ZnRhSi2 [P4/nmm], +4.5% uniaxial strain along [010] | r2SCAN (remark: doubtful) | E_strained − E_unstrained 9.393 meV/atom
L10 iron platinum [P4/mmm], +4.5% shear strain between [110] and [001] | PET-OMat-S (machine-learned potential) | E_strained − E_unstrained 9.438 meV/atom | shear stress τ 4.797 GPa
Sr4Pd8Bi3Sb [Fmm2], +3% biaxial strain in the (010) plane | PET-OMAD-S (machine-learned potential) | E_strained − E_unstrained 12.56 meV/atom | half-trace of the in-plane stress tensor (compression negative) 2.776 GPa
FeMn3Ni3 [R3m], -0.8% uniaxial strain along [0001] | MEAM (force field) | E_strained − E_unstrained 0.483 meV/atom | uniaxial tensile stress (negative in compression) -1.643 GPa
WNi5Al4 [P4/mmm], -3% biaxial strain in the (001) plane | PBEsol (remark: doubtful) | E_strained − E_unstrained 12.65 meV/atom
akimotoite (magnesium metasilicate), -3% uniaxial strain along [1-100] | PBEsol | E_strained − E_unstrained 9.728 meV/atom | uniaxial tensile stress (negative in compression) -11.55 GPa
Co2NiAl [Fm-3m], +0.8% uniaxial strain along [111] | MEAM (force field) | E_strained − E_unstrained 0.807 meV/atom | uniaxial tensile stress (negative in compression) 2.826 GPa
HgAsSb [P3m1], +1% biaxial strain in the (0001) plane | HSE06 (remark: doubtful) | E_strained − E_unstrained 1.009 meV/atom
BaMg2Si2O7 [C2/c], +3% biaxial strain in the (001) plane | rigid-ion Morse (force field) | E_strained − E_unstrained 6.229 meV/atom | half-trace of the in-plane stress tensor (compression negative) 2.284 GPa
HfZrV6Ge4 [Amm2], +2.4% biaxial strain in the (001) plane, other dimensions held | PBEsol | E_strained − E_unstrained 19.21 meV/atom | half-trace of the in-plane stress tensor (compression negative) 8.048 GPa
TiZnAl [P63/mmc], +1% uniaxial strain along [1-100] | r2SCAN | E_strained − E_unstrained 0.971 meV/atom | uniaxial tensile stress (negative in compression) 2.005 GPa
GeBiSbTe4, sheet, +2.4% biaxial strain in its plane | r2SCAN | E_strained − E_unstrained 8.255 meV/atom | mean in-plane 2D stress (positive = tensile) 2.412 N/m